Calculated properties

r²SCAN+rVV10 run on hydroxylated monoclinic ZrO2(001), with 7.5 bridging OH per nm², band of the bend of OH bonded to two Zr (the 3rd highest in wavenumber of 3 such; 3 modes per cell) at the reacting site before the step O-H* + MoO2Cl2 → O-MoO2Cl* + HCl, 1.1 nm² cell (remark: not checked against measurements; less sure, as it couples to atoms that were held) finished: infrared intensity (per cell, field normal to the surface) = 81 km/mol
r²SCAN-D4//ωB97X-D3(BJ) run on dissociative electron attachment to gas-phase AsCl2(NiPr2) producing AsCl2⁻ and NiPr2 (remark: not checked against measurements; a ground state's spin is unsure) finished: thermochemical threshold energy at 0 K = 0.68 eV